Simulation summary

One Ne atom in vitreous Y₂Si₂O₇ was studied in rev-vdW-DF2 on r2SCAN+rVV10 geometries (remark: not checked against measurements; a learned potential made the glass), where its binding energy at the deepest site in the host (free gas as zero, negative if bound, median across 5 cells) equals 0.13 eV.
One Ar atom in vitreous LaAlO₃ was studied in r2SCAN+rVV10 (remark: not checked against measurements; a learned potential made the glass; in some cells counted from a lower form of the glass, or a structure isn't fully relaxed), where its binding energy at the deepest site in the host (free gas as zero, negative if bound, median across 5 cells) equals 0.80 eV and its E_sol + ΔZPE (lowest-energy site, free-gas reference, negative if bound, median of 5 cells) equals 0.83 eV.